Simulation summary

We ran r²SCAN+rVV10 on Rb2NbSCl5 [I4mm, #107] and found that its stiffness matrix element C11 is 36.7 GPa, its stiffness matrix element C12 is 7.4 GPa, its stiffness matrix element C13 is 13.7 GPa, its stiffness matrix element C33 is 26.2 GPa, its stiffness matrix element C44 is 11.8 GPa and its stiffness matrix element C66 is 5.9 GPa.
When CoTh2Br2 [C2/m, #12] is calculated with r²SCAN+rVV10, the nearest-neighbour bond length d(Co–Th) is 2.66 angstrom and the nearest-neighbour bond length d(Th–Br) is 3.11 angstrom.